First-principles data

- reaction cyclo[C(C(C)(CH2))CHCC(C)CHCH]* → CH2C(C)C(CHC)CHCHCC* on Ru(10-11): RPBE//rev-vdW-DF2 (remark: not checked against measurements) reaction energy at infinite separation of the adsorbed species -0.50 eV
- clean Mo(110), reaction Et2S → C4H9S* + H* (by C-H scission; Et2S = diethyl sulfide), 1.12 nm² supercell: r²SCAN+rVV10 (remark: not checked against measurements) energy of the adsorbed products relative to the separated reactants, with surface annealing -2.85 eV